DFT results

Calculations on the reaction Ta((CH3)3CN)(N(CH3)2)3* + H* → Ta((CH3)3CN)(N(CH3)2)2* + HN(CH3)2* on Al-terminated Al3Ta(110) with harmonic transition-state theory on rev-vdW-DF2 (remark: this method missed its lab check on barriers) yield a log₁₀(k_1/s⁻¹), forward step, per site with θ = 1 for each adsorbed reactant, T = 200 °C of 3.0, a log₁₀(k_1/s⁻¹), forward step, per site with θ = 1 for each adsorbed reactant, T = 300 °C of 5.0, a log₁₀(k_1/s⁻¹), forward step, per site with θ = 1 for each adsorbed reactant, T = 400 °C of 6.5 and a 300 °C reverse rate constant per site at unit coverages, log10(k/s⁻¹) of -1.4.
Calculations on H2 adsorbed on a full inhibitor layer of acetic acid (bound by AcOH + OH* → C2H3O2* + H2O; 6.7 per nm²) on a-HfO₂ slab with 6.7 surface OH per nm² (surface cell area 1.19 nm²) with ωB97M-V//r²SCAN+rVV10 (remark: r2SCAN+rVV10 missed its lab check on layers' densities and losses; one patch of a glass that a learned potential made) yield a non-dissociative adsorption energy (negative if bound) of -0.11 eV.